Q: What does TPSSh give for Ag2CdSnS2Se2 (P1)?
A: The computed energy gap is 0.70 eV.

Task: estimate the HSE06 result for the CaPtGe(001) surface (P21/c) (slab thickness = 3.5 Å).
Answer: computed energy gap 0.00 eV

Task: estimate the r²SCAN result for MgCoCuO3 (Pmn21).
Answer: computed energy gap 0.00 eV

Q: What does HSE06 give for the Cu2PS4(101) surface (I-42m) (slab thickness = 13.8 Å)?
A: The computed energy gap is 0.00 eV.